## splitting of Al(CH3)2* into co-products Al(CH3)* and CH3* on the (100) face of rhodium
rev-vdW-DF2 results
remark: this method puts whole depositions too far uphill
reaction energy at infinite separation of the adsorbed species: -0.72 eV

## breakdown of Hf(NH2)F3 already adsorbed on Hf/N-terminated HfN(100) into HfF3* and NH2*
harmonic transition-state theory on RPBE//rev-vdW-DF2 results
log10 of the forward rate constant in s⁻¹ at 200 °C: 3.5
log10 of the forward rate constant in s⁻¹ at 300 °C: 5.3
log10 of the forward rate constant in s⁻¹ at 400 °C: 6.5
log10 of the reverse reaction rate per site in s⁻¹ at unit coverages and 300 °C: 10.8

## InGaZnO4 in the amorphous state, metal with a share of the trapped electrons at an O vacancy holding one H (charge -1; with two electrons trapped on metals)
HSE06 ΔSCF on r2SCAN geometries results
remark: not checked against measurements; a learned potential made the glass; without the cell's charged background, about 0.2 eV higher per unit of positive charge; most sites may ionize in a larger cell; some sites aren't minima in HSE06; some sites include a lasting rearrangement of the glass; most sites are probably less stable than at charge +1
average In 3d binding energy shift for 50 sites occupied by In, with respect to the In average in the defect-free film: -0.53 eV
In 3d BE shift vs. the defect-free film's In mean (lowest of 50 In sites): -1.30 eV
In 3d core-level shift (CLS) from the mean In 3d BE of the defect-free film, maximum across the 50 sites that are In: 0.42 eV
avg. ΔBE(In 3d) (14 sites bonded to 3 O, vs. mean In BE of the defect-free film): -0.41 eV
avg. ΔBE(In 3d) (22 sites bonded to 4 O, vs. mean In BE of the defect-free film): -0.62 eV
average In 3d BE shift for the 4 sites with 4 O and 1 H nearest neighbors (vs. the In mean in the defect-free film): -0.60 eV

## amorphous SiO2 slab bearing 4.1 OH per square nanometer of surface, band of the Si-O stretch of O bonded to Mo and Si (mixed with the antisymmetric Mo-O stretch of O bonded to Mo and Si; one mode per cell) at the reacting site after the step O-H* + O-MoOCl3* → (O)2MoOCl2* + HCl (earlier: MoOCl4 binds at O-H and loses Cl as HCl), 1.5 nm² per periodic cell
r2SCAN+rVV10 results
remark: such values missed their lab check in r2SCAN+rVV10; one small patch, and a learned potential made the glass; the product may have lower forms
ω_harm: 912 1/cm
vibrational wavenumber in the harmonic approximation with hydrogen exchanged for deuterium: 905 1/cm

## gaseous BCl2(O2CH), name: dichloro(formato)borane
binary-encounter-Bethe (BEB) theory on G0W0 levels//ωB97X-D3(BJ) results
remark: not checked against measurements
total EI cross section (100 eV): 12.5 Å²
total EI cross section (200 eV): 10.2 Å²
total EI cross section (500 eV): 6.13 Å²
total EI cross section (1000 eV): 3.74 Å²

## amorphous Ga-Zn oxide (Ga:Zn = 2:1), O atom (neighbours Ga at 1.87 Å (which has 4 O), Ga at 1.89 Å (4 O), Zn at 1.99 Å (4 O)), defect-free, quenched sample 8
HSE06 ΔSCF on r2SCAN geometries results
remark: not checked against measurements; a learned potential made the glass
ΔE_B(O 1s) with respect to the pristine-film O average: 0.20 eV

## interstitial Ag atom in borosilicate glass with a B:Si ratio of 4:15, E_F = E_CBM − E_g/2
r2SCAN+rVV10 on r2SCAN geometries results
remark: not checked against measurements; the glass is a bond-switching model
most stable charge state: 1 e

## Si(100)-2×1 saturated with coadsorbed OH and H (one pair per dimer, all OH on one side of the row), reaction O-H* + Ti(NMe2)4 → O-Ti(NMe2)3* + HNMe2 (first ligand exchange), A_cell = 1.18 nm²
HSE06-D3(BJ)//r2SCAN+rVV10 with a ωB97M-V cluster correction results
remark: not checked against measurements
energy change on reactant adsorption (adsorbed minus separated): -0.95 eV
ΔE from infinitely separated reactants to infinitely separated products: -1.58 eV
reaction energy from isolated reactants to adsorbed products (before desorption): -2.13 eV
desorption energy of the gas-phase product: 0.55 eV

## hydroxylated monoclinic HfO2(-111) surface (2.3 terminal OH/nm², 2.3 bridging OH/nm²), surface Hf atom (bonded to 6 O, and to F of the adsorbate; 1.6 Å below the adsorbate-free surface's top heavy atom) beside intact adsorbed SiF2, adsorption density 0.76 nm⁻²
r2SCAN ΔSCF on r2SCAN+rVV10 geometries results
remark: its lab check passed, but had no case like this; its calibration, in a metal, may not carry over; less sure for a transition metal in a compound
E_B(Hf 4f7/2) (adsorbate-free surface E_vac = 0, calibrated to one experimental line): 21.73 eV

## the reaction Si3H8* → SiH3SiH2* + SiH3* on Si-terminated C54-TiSi2(111) precovered with 3.7 N(CH3)2 per nm², 1.36 nm² cell
rev-vdW-DF2 results
remark: this method missed its lab check on clean surfaces' barriers; an adsorbed state may be short-lived; it may split as it lands; the layer rearranges into a higher form than its reference, and a lower one may exist; a lower path, on which other bonds change too, may exist
E_a from the adsorbed reactant: 1.29 eV

## intermediate formed when TaH(CH3O)4 undergoes gas-phase ligand exchange with BH3 to yield TaH2(CH3O)3 and BH2OCH3, singlet, with both the reactant and the product bonds
r2SCAN-D4//ωB97X-D3(BJ) results
remark: not checked against measurements
relative enthalpy ΔH at 298 K (isolated reactants taken as zero): -136.0 kJ mol⁻¹

## H/ZnO(10-10) (wurtzite, 6.0 H nm⁻² on the clean surface), reaction 1/2 H2(g) → H(surface), 1.34 nm² slab cell
r2SCAN+rVV10 results
remark: not checked against measurements
avg. reaction energy, zero to current coverage: -0.34 eV
coverage-averaged reaction energy, 4.5 nm⁻² → this coverage: -0.33 eV

## Si–N bond cleavage in Si(NHSiH3)2(NH2)-NH2 (a silicon nitride cluster model) by HF2⁻ with NH4⁺ in aqueous solution, associative reaction path, 1 M etchant as a preformed complex, 3 added explicit waters
ωB97M-V/SMD//B3LYP-D4 results
remark: this method missed its lab check
ΔE_el(separated reactants → reactant complex): -58.2 kJ mol⁻¹
electronic energy of the first transition state (Si-F bond formation) relative to the separated reactants: -53.8 kJ mol⁻¹
electronic energy change on forming the intermediate adduct from the isolated reactants: -116.2 kJ mol⁻¹
ΔE(TS2, Si–N cleavage) relative to separated reactants: -80.1 kJ mol⁻¹
electronic energy of the post-reaction complex with respect to the separated reactants: -140.9 kJ mol⁻¹

## gas-phase protolysis MoH(CH3O)Cp2 + CH3OH → Mo(CH3O)2Cp2 + H2
ωB97M-V//ωB97X-D3(BJ) results
Eckart-barrier tunneling enhancement factor at the highest saddle point at 100 °C: 3.2
Eckart-barrier tunneling enhancement factor at the highest saddle point at 200 °C: 1.9
Eckart-barrier tunneling enhancement factor at the highest saddle point at 300 °C: 1.5
Eckart-barrier tunneling enhancement factor at the highest saddle point at 400 °C: 1.4

## MoN in Pnma, S trapped at a vacancy of N, S next to 6 Mo and 6 N
RPBE on rescaled r2SCAN geometries results
remark: not checked against measurements; the small cell strains the interstitial, raising its energy
E_b of interstitial S to the vacancy (no ZPE, E_b > 0 for attraction): 3.75 eV
S–vacancy binding energy (relative to interstitial S, positive for attraction, with r2SCAN ZPE correction): 3.75 eV

## reaction 2 Ni(iPr-dad)2(g) + 3 Al(CH3)3(g) → Ni2Al3(s) + 11 CH3CCH(g) + 8 HCN(g) + 39/2 H2(g), iPr-dad: 1,4-diisopropyl-1,4-diazabutadiene
ωB97M-V with measured sublimation enthalpies and rev-vdW-DF2's formation energy of the solid results
remark: this method missed its lab check
change in enthalpy on reaction, ΔH, at 298 K: 32.14 eV

## SiFCH3* → CH3* + SiF* on the Si-terminated HfSi(210) surface (b < c < a)
harmonic transition-state theory on optB88-vdW//rev-vdW-DF2 results
remark: the same calculation in rev-vdW-DF2 missed its lab check on barriers
log10 of the forward rate constant in s⁻¹ at 200 °C: -0.9
log10 of the forward rate constant in s⁻¹ at 300 °C: 1.6
log10 of the forward rate constant in s⁻¹ at 400 °C: 3.3
log10 of the reverse reaction rate per site in s⁻¹ at unit coverages and 300 °C: 10.0

## monoclinic ZrO2, substitutional Ir on the Zr site (Ir_Zr), charge +2, spin 3/2, about C1 symmetry, nucleus: O with 1 Ir at 1.94 Å and 3 Zr at 2.29 to 2.67 Å, 1.94 Å from the atom with the most spin
r2SCAN on HSE06 geometries results
¹⁷O NQCC: -4.26 MHz
local spin population from Voronoi analysis: 0.242 electrons

## gas-phase protolysis Ir(acac)(CO)2 + CH3CH(CH3)OH → Ir(CH3CH(CH3)O)(CO)2 + Hacac, Hacac: acetylacetone (enol), acac: acetylacetonate
ωB97X-D3(BJ) results
length of the new iridium–oxygen bond in the first reaction product: 1.88 angstrom
Mayer bond order of the first product's new iridium–oxygen bond: 0.92
Hirshfeld charge q(Ir) in the first product: 0.15 e
d(H–O) of the new bond in the second product: 1.01 angstrom
BO_Mayer(H–O) of the new bond in product 2: 0.86

## CH3CH2I* → C2H5* + I* on Ru(0001) precovered with 2.9 tmm nm⁻², 1.02 nm² cell, tmm: trimethylenemethane
r2SCAN+rVV10//rev-vdW-DF2 results
remark: not checked against measurements
reaction energy at infinite separation of the adsorbed species: -1.92 eV

## substitutionally Hf-doped MgZnO2 (Pmc21, 6.25% of Mg sites, 1.3×10²¹ cm⁻³), chemically ordered alloy, periodic neutral impurities, r2SCAN lattice of the undoped host, spin-orbit coupling neglected
DFT (r2SCAN) results
remark: not checked against measurements
calculated intrinsic band gap of the host material: 2.658 eV

## oxygen vacancy with incorporated fluorine near the interface between amorphous La2O3 and the amorphous SiO2 beneath it, 0.5 angstroms inside the La2O3 (amorphous) from interface 1
hybrid DFT (HSE06) results
remark: one site in one model; this method missed its lab check
isotropic hyperfine coupling constant A_iso of the 29Si nucleus with the most spin density, charge state 0: -885.5 MHz

## zinc-blende CdS in F-43m, Sc on Cd's site
DD-RSH-CAM results
remark: a further charge may be stable; this method missed its lab check
q_max (stable charge states): 1 e
lowest stable net charge: 0.00 e

## TiO2(001) (anatase, hydroxylated, terminal OH at 4.7 nm⁻²), C atom (bonded to 3 H and N; one of 2 alike) of intact adsorbed 1,3-dimethylimidazol-2-ylidene, adsorption density 0.78 nm⁻²
HSE06 ΔSCF on r2SCAN+rVV10 geometries results
remark: not checked against measurements; the real surface's full reconstruction is left out; at best metastable, as a reacted form is lower
core-level C 1s binding-energy shift (relative to C bonded to 3 H and N in gaseous IMe): -0.31 eV